Calculated properties

| formula | symmetry | method | result |
|---|---|---|---|
| CdNiO4Sn | Imma, orthorhombic | r2SCAN+U | NN Sn–O separation 2.04 Å; NN Ni–O separation 2.09 Å; NN Cd–O separation 2.16 Å |
| Ca2In2SrZn2 | R-3m, rhombohedral | r²SCAN | NN Zn–In separation 2.77 Å; NN Ca–In separation 3.14 Å; NN Sr–Zn separation 3.56 Å |
| BaAg2ZrF8 | P2/m | r²SCAN | NN Zr–F separation 2.02 Å; NN Ag–F separation 2.39 Å; NN Ba–F separation 2.59 Å |
| Cs3RbCa2F9 | P-3m1 | r²SCAN | NN Ca–F separation 2.22 Å; NN Rb–F separation 2.62 Å; NN Cs–F separation 3.30 Å |
| Ca3Pt2P4 | C2/m | r²SCAN | NN P–P separation 2.24 Å; NN Pt–P separation 2.30 Å; NN Ca–Pt separation 3.05 Å; NN Ca–P separation 3.06 Å |
| C9H9CuNO2S | P-1, triclinic | r2SCAN+rVV10 | NN N–Cu separation 1.93 Å |
| B2FeIr5Sc2 | P4/mbm, tetragonal | r²SCAN | NN Ir–B separation 2.19 Å; NN Fe–Ir separation 2.61 Å; NN Sc–B separation 2.63 Å |
| In | Fddd, orthorhombic | r²SCAN | NN In–In separation 3.22 Å |
| MgCl2·6H2O | C2/m, monoclinic | r2SCAN+rVV10 | NN O–H separation 0.97 Å; NN Mg–O separation 2.04 Å; NN H–Cl separation 2.15 Å |
| Fe2Hf3Nb | P4/mmm, tetragonal | r²SCAN | NN Hf–Fe separation 2.70 Å; NN Hf–Nb separation 3.02 Å |
| VPd5Cu2 | I4/mmm | r²SCAN | NN Pd–Cu separation 2.61 Å; NN Pd–Pd separation 2.72 Å; NN V–Pd separation 2.72 Å |
| Al3AuLa3Sn2 | P-62m, hexagonal | r²SCAN | NN Au–Al separation 2.81 Å; NN La–Au separation 3.05 Å; NN Al–Sn separation 3.09 Å |
| C8H10BaN2O7 | C2/c, monoclinic | r2SCAN+rVV10 | NN O–H separation 0.98 Å; NN C–H separation 1.09 Å; NN C–O separation 1.24 Å; NN C–N separation 1.34 Å; NN Ba–O separation 2.76 Å |
| HfVNi2Cu2Al2 | P-4m2 | r²SCAN | NN Cu–Al separation 2.51 Å; NN Ni–Al separation 2.51 Å; NN V–Cu separation 2.51 Å; NN V–Ni separation 2.51 Å; NN Hf–Cu separation 2.65 Å |
| Li6O6RbSb | R-3m, rhombohedral | r²SCAN | NN Li–O separation 1.95 Å; NN Sb–O separation 2.02 Å; NN Rb–Li separation 2.97 Å |
| ClEu2F3 | P-4m2, tetragonal | r²SCAN | NN Eu–F separation 2.55 Å; NN Eu–Cl separation 2.77 Å |